Calculated properties

Crystal  Space group  System  Functional  Remark  Result
zinc-blende carborundum  -  point defect $\mathrm{Ru_{Si}}$, 3C polytype, charge +1, spin 1/2, about D2d symmetry, nucleus: C with 4 Si at 1.88 to 1.89 Å, 3.63 Å from the atom with the most spin, mean of 4 alike  PBEsol on HSE06 geometries  -  isotropic ¹³C hyperfine coupling a 2.17 MHz; axial ¹³C hyperfine coupling b (A∥ = a + 2b) 1.16 MHz; net spin on the atom (in its Voronoi cell) 0.008 electrons
bare Rh(111) slab  -  F atom (bonded to 2 Rh of the surface) of reacted ClF3 (split into Cl (on Rh) and 3 × F (on Rh)), surface coverage 1.01 nm⁻²  RPBE ΔSCF on r2SCAN+rVV10 geometries  not checked against measurements; other products may be lower  core-level F 1s binding-energy shift (relative to F bonded to Cl in gaseous ClF3, a mean over 3 such atoms, after adding the adsorbate-free surface's work function) -5.52 eV
gas-phase dissociative ionization e⁻ + Si(NMe2)2(OMe) → Si(NMe2)(OMe) + NMe2⁺ (rearranged) + 2 e⁻  -  -  r2SCAN-D4//ωB97X-D3(BJ)  not checked against measurements  thermochemical threshold energy at 0 K 7.90 eV
third transition state in the aqueous oxidation of the Si-Si bond of SiH2(SiH3)-SiH3 (a cluster model of silicon) by HO2⁻  -  no further explicit waters, etchant at 1 mol/L, multistep oxidation; at this point: Si-O forms, Si-Si breaks and O-O breaks  B3LYP-D4/C-PCM  -  Si-Si distance (bond to the leaving group) 2.484 Å; magnitude of the imaginary frequency 446 cm-1
a 4-atom Fe cluster on β-Si3N4(10-10) with 4.5 NH2 and 4.5 NH per nm²  -  lowest form found, unreacted with the surface  HSE06+D3(BJ)//r2SCAN+rVV10  the same calculation in r2SCAN+rVV10 missed its lab check; an atom lies within the surface; rests on an intact structure that is metastable against reacting with the surface  binding energy per atom against free atoms (positive if bound) 1.77 eV; energy to split into adsorbed clusters of 2 and 2 atoms 2.49 eV
a-SiO$_{2}$ with 4.1 surface OH sites per nm²  -  band of the bend of OH bonded to Si (mixed with the motion of the slab's own bonds; the 3rd highest in wavenumber of 3 such; one mode per cell) at the reacting site before the step O-H* + SiMe2(NMe2)2 → O-SiMe(NMe2)2* + CH4, cell covering 1.5 square nanometres  DFT-PBEsol  such values missed their lab check in r2SCAN+rVV10; one small patch, and a learned potential made the glass; less sure, as it couples to atoms that were held  harmonic wavenumber 814 cm-1
the reactant complex of the gas-phase ligand exchange InH2F + AlH3 → InH3 + AlH2F  -  singlet  ωB97X-D3(BJ)  -  Al-F distance (bond that the reaction forms) 3.80 Å; Al-F Mayer bond order (bond that the reaction forms) 0.00
amorphous In-Zn oxide (In:Zn = 5:1)  -  In atom (bonded to 5 O; 3.15 Å from the defect) at interstitial H (charge -1; as H on metal; nearest metals Zn at 1.7 Å, In at 1.9 Å, In at 2.3 Å, In at 3.1 Å and In at 3.4 Å)  HSE06 on r2SCAN geometries  such values missed their lab check, which had only other elements; a learned potential made the glass; usually not the lowest form at this charge  quadrupole coupling C_Q of ¹¹⁵In 154 MHz
aniline/Ni(100) adsorption system with a clean substrate surface  -  molecularly adsorbed at 1.04 per nm²  r2SCAN+rVV10  -  shortest bond from adsorbate C to surface Ni 1.97 Å; shortest bond from adsorbate N to surface Ni 2.03 Å; largest change in C-C bond length on adsorption 0.062 Å; largest change in C-N bond length on adsorption 0.051 Å
amorphous HfO$_{2}$ with 2 F substituted for each O at 5.0 per nm², from the bare surface  -  recoil ejection of HfF5 from the surface, outward-normal kick to the whole HfF$_{5}$ group incl. shared ligands, 1 Hf-F and 4 F-Hf bonds to the surface, Hf 1.87 Å below the highest atom, 1.19 nm² cell, 0 K  DFT (r2SCAN)  a learned potential made the glass; on a coarse k-mesh that may miss the band edges  theoretical band gap of the slab (before the kick) 4.44 eV
surface step AlH(CH$_{3}$)$_{2}$(ads) → AlH(CH$_{3}$)(ads) + CH$_{3}$(ads) on Al/Ni-terminated NiAl(110) with a preadsorbed acac coverage of 2.4 nm⁻²  -  1.64 nm² cell, acac: acetylacetonate  optB88-vdW//rev-vdW-DF2  the same calculation in rev-vdW-DF2 missed its lab check on clean surfaces' barriers; an adsorbed state may be short-lived  activation barrier from the adsorbed reactant 0.43 eV
reaction Ir(EtCp)(cod)* → Ir(cyclo[CCH2CH2CHCHCH2CH2CH])(EtCp)* + H* on Ir(211) precovered with 7.7 CO per nm²  -  1.82 nm² cell, cod: 1,5-cyclooctadiene  r2SCAN+rVV10//rev-vdW-DF2  the same calculation in rev-vdW-DF2 missed its lab check on clean surfaces' barriers; the barrier may be too high, as the path starts above the reactants' lowest state  activation barrier from the adsorbed reactant 1.67 eV
the aqueous oxidation of the Si-Si bond of SiH3-SiH3 (a cluster model of silicon) by H2O2 with H3O⁺  -  3 further explicit waters, etchant at 1 mol/L, its parts already together, one-step oxidation  ωB97M-V/SMD//B3LYP-D4  this method missed its lab check  gas-phase electronic part of the Gibbs energy barrier at 25 °C 118.2 kJ/mol; continuum solvation part of the Gibbs energy barrier at 25 °C -35.0 kJ/mol; zero-point part of the Gibbs energy barrier at 25 °C 1.5 kJ/mol; thermal enthalpy part of the Gibbs energy barrier at 25 °C -1.1 kJ/mol; entropic (-TΔS) part of the Gibbs energy barrier at 25 °C 49.0 kJ/mol
Si$_{3}$N$_{4}$ on polar GaN surfaces  -  N atom (bonded to 2 Si at 1.72 to 1.77 Å and 1 Ga at 1.97 Å; 0.0 Å from the defect's centre; 1.3 Å into the amorphous Si3N4 from the interface at the Ga face (0001) of GaN) at an N dangling bond (backed by two Si and one Ga) (charge -1; 1.3 Å into the amorphous Si3N4 from the interface at the Ga face (0001) of GaN) in a stack  r2SCAN ΔSCF on HSE06 geometries  atoms' shifts narrowly missed their lab check; one small model of the interface  core-level N 1s binding-energy shift (relative to the same atom without the defect) -2.06 eV
amorphous Ga-Zn oxide (Ga:Zn = 1:5)  -  O atom (bonded to 4 Zn; 2.88 Å from the defect) at an O vacancy holding two H (charge 0; as two H on metals; the missing O was bonded to 1 Ga and 3 Zn; nearest metals Ga at 1.8 Å, Zn at 2.0 Å, Zn at 2.7 Å, Zn at 2.8 Å and Zn at 3.1 Å)  LAK on r2SCAN geometries  such values missed their lab check; a learned potential made the glass  quadrupole coupling C_Q of ¹⁷O -2.89 MHz
baddeleyite (zirconium(IV) oxide)  -  point defect $\mathrm{Os_{Zr}}$, charge 0, spin 1, about C1 symmetry, nucleus: Zr with 7 O at 2.04 to 2.31 Å, 3.41 Å from the atom with the most spin  hybrid DFT (HSE06)  hardly checked against measurements for such a metal; the isotropic part lacks core polarization  axial ⁹¹Zr hyperfine coupling b (A∥ = a + 2b) -0.57 MHz
conversion of WOCl$_{4}$(g) + 4/3 NH$_{3}$(g) to W(s) + 2/3 N$_{2}$(g) + 1/2 O$_{2}$(g) + 4 HCl(g)  -  -  rev-vdW-DF2  this method missed its lab check, putting depositions too far uphill  electronic reaction energy 4.88 eV; reaction free energy with each gas at 1 bar (200 °C) 2.66 eV; reaction free energy with each gas at 1 bar (300 °C) 2.29 eV; reaction free energy with each gas at 1 bar (400 °C) 1.91 eV
beta-gallium sesquioxide  C2/m  $\mathrm{Ca_{Ga}}$-$\mathrm{C_{O}}$ pair, charge 0, spin 1/2, on the O site with 3 Ga at a mean 1.91 Å and the Ga site with 6 O at a mean 2.00 Å, about C1 symmetry, nucleus: O with 3 Ga at 1.83 to 1.99 Å, 2.71 Å from the atom with the most spin  hybrid DFT (HSE06)  -  net p spin on the atom (in its PAW sphere) 0.021 electrons
[MoO$_{3}$(C$_{6}$H$_{5}$O$_{3}$)(OH)]2- (solvent: water)  -  distorted octahedral, singlet, ligand bound by 1 carbonyl O and 1 phenolic O; ligand, in any protonation state: maltolate  ωB97M-V/SMD//B3LYP-D4 with no outer waters  -  HOMO energy -7.941 eV; LUMO energy (may be a diffuse state) 0.762 eV; continuum solvation energy -938.2 kJ/mol; dipole moment (about the center of mass) 23.16 D
(111)-oriented polar orthorhombic Hf$_{0.5}$Zr$_{0.5}$O$_{2}$ (space group Pca2_1) between short-circuited (0001)-oriented ruthenium electrodes  -  6 cation planes thick, ordered alloy, hcp Ru strained to fit the film, abrupt single-domain model, polarization counted from cubic fluorite, with Ta in place of the metal of the electrode's first plane at its top interface, at the top electrode  RPBE on r2SCAN+rVV10 geometries  the same calculation in r2SCAN+rVV10 missed its lab check; an electrode reconstructed; includes any change in the interface's bonding  change in the electron barrier on polarization switching (pointing away from the electrode minus toward it) 0.03 eV
reaction H2* → 2 H* on Si-terminated TaSi2(10-12) precovered with 15.7 H per nm²  -  1.53 nm² of surface per periodic cell  harmonic transition-state theory on RPBE//rev-vdW-DF2  the surface itself rearranges; the layer rearranges into a lower form than its reference; the layer has a lower arrangement that the search missed; counts from the reactant's rearranged layer; the search may have missed a lower arrangement of the layer; DFT didn't follow the whole path  log10 of the forward rate constant in s⁻¹ (200 °C) -3.1; log10 of the forward rate constant in s⁻¹ (300 °C) -0.9; log10 of the forward rate constant in s⁻¹ (400 °C) 0.6
quartz-type germanium(IV) oxide  -  point defect $\mathrm{Sc_{Ge}}$  hybrid DFT (HSE06)  -  distance from the Sc atom to its nearest neighbour, O (charge +3) 1.85 Å; displacement of the Sc atom from the lattice site (charge +3) 1.55 Å; distance from the Sc atom to its nearest neighbour, O (charge +1) 1.86 Å; displacement of the Sc atom from the lattice site (charge +1) 1.40 Å; distance from the Sc atom to its nearest neighbour, O (charge -1) 1.94 Å; displacement of the Sc atom from the lattice site (charge -1) 0.16 Å
aqueous reaction Si(NH$_{2}$)$_{3}$-NH$_{2}$ + HF$_{2}$⁻ (Si–N scission, SiN_x cluster model)  -  with 2 extra explicit water molecules and 1 M etchant, via an associative route  DLPNO-CCSD(T)/CBS//B3LYP-D4 plus ωB97M-V/SMD solvation  this method missed its lab check  Gibbs energy of the reactant complex relative to the separated reactants (25 °C) 32.0 kJ/mol; Gibbs energy of the first transition state relative to the separated reactants (Si-F forms, 25 °C) 48.3 kJ/mol; Gibbs energy of the first intermediate relative to the separated reactants (adduct, 25 °C) -20.7 kJ/mol; Gibbs energy of the second intermediate relative to the separated reactants (adduct, 25 °C) -20.0 kJ/mol; Gibbs energy of the second transition state relative to the separated reactants (Si-N breaks, 25 °C) 8.7 kJ/mol; Gibbs energy of the product complex relative to the separated reactants (25 °C) -60.4 kJ/mol
aluminium nitride  F$\bar{4}$3m  brittle cleavage parallel to the (111) crystallographic plane, cleaved between atomic layers 1.89 Å apart, one surface Al-terminated and the other N-terminated  DFT (r2SCAN)  -  rigid separation energy (at a rigid opening of 1.4 Å) 6.307 J/m²; rigid separation energy (at a rigid opening of 1.9 Å) 7.480 J/m²; rigid separation energy (at a rigid opening of 2.6 Å) 8.026 J/m²; rigid separation energy (at a rigid opening of 3.6 Å) 8.183 J/m²
bare molybdenum (110) substrate  -  band of the antisymmetric deformation of CH3 bonded to C (4 modes per cell) at the reacting site after the step Ru(dmbd)(CO)3 → Ru(dmbd)(CO)2* + CO* (dmbd = 2,3-dimethylbutadiene), cell covering 1.1 square nanometres  r2SCAN+rVV10  not checked against measurements; the product may have lower forms  infrared intensity (per cell, field normal to the surface) 9.0 km/mol
gaseous SnMeCl  -  name: chloro(methyl)tin  binary-encounter-Bethe (BEB) theory on Hartree-Fock orbitals with an ωB97M-V threshold  this method missed its lab check  peak total electron-impact ionization cross section 10.6 Å²
hydroxylated (0001) surface of α-Al$_{2}$O$_{3}$ at a bridging OH coverage of 15.3 nm⁻²  -  band of the scissor of CH2 bonded to two C (one mode per cell) at the reacting site after the step O-H* + Ru(EtCp)2 → O-Ru(EtCp)* + EtCpH, cell covering 1.4 square nanometres  DFT-PBEsol  such values missed their lab check in r2SCAN+rVV10; the product may have lower forms  harmonic wavenumber 1393 cm-1
sodium-doped ZnSe (F-43m) with a dopant concentration of 6.9×10²⁰ atoms/cm³ (3.12% of the zinc replaced)  -  periodic neutral impurities, r2SCAN lattice of the undoped host, spin-orbit coupling neglected  TASK on r2SCAN geometries  not checked against measurements  number of free holes per dopant 1
indium gallium oxide (amorphous, 1 In per 5 Ga)  -  In atom (with a share of the trapped electrons; neighbours O at 2.10, 2.19, 2.23 and 2.28 Å; nearest metal Ga at 2.62 Å; 4.56 Å from the defect) at interstitial H (charge -1; as a hydroxyl; nearest metals Ga at 2.5 Å, Ga at 2.5 Å, Ga at 2.6 Å, Ga at 2.6 Å and Ga at 3.0 Å)  HSE06 ΔSCF on r2SCAN geometries  not checked against measurements; a learned potential made the glass; metals trap two of the electrons, and in HSE06 such forms are almost never as stable as charge +1; without the cell's charged background, about 0.2 eV higher per unit of positive charge  core-level In 3d binding-energy shift (relative to its element's mean in the defect-free film) -0.83 eV
clean InP(001)-2×4 with mixed dimers  -  reaction As(CH3)3(g) → As(CH3)2* + CH3* (dissociative adsorption; As(CH3)2 goes to the P atom and CH3 to the In atom) at the two atoms of one dimer (bare In and bare P), 2.77 nm² cell  HSE06-D3(BJ)//r2SCAN+rVV10  its k-points omit Γ, so the gap may be too wide  theoretical gap of the thin slab with its surface states (before the step) 1.69 eV; highest occupied level of the slab (before the step, relative to vacuum) -4.76 eV; lowest unoccupied level of the slab (before the step, relative to vacuum) -3.08 eV; theoretical gap of the thin slab with its surface states (at the transition state) 1.31 eV; theoretical gap of the thin slab with its surface states (with the products adsorbed) 1.70 eV
Ga adatom on free-standing 1L 1H-MoSe$_{2}$ with a MoSe6 nanopore (one Mo and all six Se bonded to it absent)  -  as adsorbed, periodic sheet model with 74 atoms  r2SCAN+rVV10  -  highest filled level relative to the vacuum (on the atom's side) -5.45 eV; lowest empty level relative to the vacuum (on the atom's side) -5.17 eV
low-density non-crystalline InGaZnO$_{4}$ (mass density 5.53 g/cm³)  -  O atom (of a hydroxyl; neighbours In at 2.19 Å (which has 6 O), In at 2.20 Å (6 O), Zn at 2.27 Å (4 O); H at 0.981 Å; 0.98 Å from the defect) at interstitial H (charge +1; as a hydroxyl; nearest metals In at 2.6 Å, In at 2.6 Å, Zn at 2.8 Å, Ga at 3.0 Å and Ga at 3.0 Å)  LAK with a full core hole on r2SCAN geometries  such values missed their lab check; a learned potential made the glass  shift of the onset of the O K-edge absorption (relative to the same atom without the defect) 2.38 eV; shift of the centroid of the O K-edge absorption (relative to the same atom without the defect) 0.75 eV